First-principles data

| Formula | Space group | System | Theory | Result |
|---|---|---|---|---|
| rock-salt MgS | Fm-3m, No. 225 | temperature: 300 | Boltzmann equation in PET-MAD, on a structure that the potential relaxed and DFT didn't | coherence (tunnelling) conductivity normalised to total κ_L at 300 K (BTE, MLIP force constants) 1.00 %; four-phonon scattering fraction for heat-carrying phonons at 300 K (BTE, MLIP) 20.2 %; phonon MFP at 50% of cumulative κ_L at 300 K from the Boltzmann transport equation with an MLIP 20.2 nm; BTE-calculated a-axis lattice thermal conductivity κ_L at T = 300 K using a machine learning potential (MLP) 17.80 W/m-K; MLIP-based phonon thermal conductivity in the b direction at 300 K from Boltzmann transport theory 17.80 W/m-K; phonon thermal conductivity along the c axis at 300 K from the BTE with an ML potential 17.80 W/m-K |
| Sc2Si3 | Fdd2 | - | linear response in r2SCAN | electron-phonon coupling constant λ 0.36 |
| Gd3CuO6 | P-1 | - | HSE06 | computed E_g 2.25 eV |
| Er2O2Te | I4/mmm, No. 139 | (105) surface plane | r2SCAN | surface formation energy 0.86 J/m2 |